Computed values

[DFT-PBEsol] monoclinic zinc tungsten oxide, biaxially strained by +2% in the (010) plane, cell otherwise fixed (remark: doubtful: two programs disagree under PBEsol): total energy per atom referenced to zero strain = 9.195 meV per atom
[DFT-PBEsol] CuMoO4-III (P-1), -1% biaxial strain in the (001) plane (remark: doubtful): total energy per atom referenced to zero strain = 1.894 meV per atom, average in-plane normal stress (+ tensile, − compressive) = -2.177 GPa
[PET-MAD-S 1.6 (machine-learned potential)] hexagonal AsC2SbSc4 (P-6m2), biaxially strained by +1% in the (11-20) plane, cell otherwise fixed: total energy per atom referenced to zero strain = 2.365 meV per atom, average in-plane normal stress (+ tensile, − compressive) = 2.157 GPa
[MACE-MPA-0 (machine-learned potential)] MnSbS2Br (C2/m), -2% biaxial strain in the (001) plane: total energy per atom referenced to zero strain = 4.219 meV per atom, average in-plane normal stress (+ tensile, − compressive) = -1.422 GPa
[MACE-MPA-0 (machine-learned potential)] tetragonal NdPd2Sn2 (I4/mmm), -3% uniaxial deformation along [100], cell otherwise fixed: total energy per atom referenced to zero strain = 6.891 meV per atom, longitudinal stress in uniaxial tension (+) or compression (−) = -3.195 GPa
[BEEF-vdW] rhombohedral carbon (C) (R-3m), under +2.4% shear between [1-100] and [11-20] (remark: doubtful: the cell may not be fully relaxed): total energy per atom referenced to zero strain = 6.975 meV per atom, τ = 9.461 GPa
[mBEEF] hexagonal AuRhSe2 (P63/mmc), under +6.75% shear between [0001] and [11-20]: total energy per atom referenced to zero strain = 5.270 meV per atom, τ = 1.134 GPa
[DFT (r2SCAN)] Ca3ScNSb2 (Immm), +0.5% uniaxial strain along [010]: total energy per atom referenced to zero strain = 0.218 meV per atom, longitudinal stress in uniaxial tension (+) or compression (−) = 0.628 GPa
[rigid-ion Morse (force field)] Ba6SnO8 (Fm-3m), -1.5% biaxial strain in the (001) plane: total energy per atom referenced to zero strain = 4.111 meV per atom, average in-plane normal stress (+ tensile, − compressive) = -2.181 GPa
[MACE-MPA-0 (machine-learned potential)] rhombohedral BiO6Sr3 (R-3), uniaxial strain ε = -1% along [0001]: total energy per atom referenced to zero strain = 0.455 meV per atom, longitudinal stress in uniaxial tension (+) or compression (−) = -0.841 GPa
[MACE-MPA-0 (machine-learned potential)] hexagonal Al3NiY3Zn2 (P-62m), +2% uniaxial deformation along [0001], cell otherwise fixed: total energy per atom referenced to zero strain = 2.749 meV per atom, longitudinal stress in uniaxial tension (+) or compression (−) = 2.226 GPa
[PET-OMAD-S (machine-learned potential)] Cu2HgSnSTe3 (Cm), +2% uniaxial strain along [010]: total energy per atom referenced to zero strain = 1.835 meV per atom, longitudinal stress in uniaxial tension (+) or compression (−) = 1.097 GPa